| compound | space group | theory | hole mass along the b-axis [m0] | hole effective mass at 12 degrees from the crystallographic c direction [m0] |
|---|---|---|---|---|
| monoclinic Cu₃IrLa₆O₁₆Sr₂ | C2/m, no. 12 | r²SCAN | 5.5 | 27 |